Computed values

* Pd(110)/BiO₂(100): r²SCAN+rVV10 minimum distance across the interface d_min 2.05 Å, interface dipole potential step ΔV 0.740 eV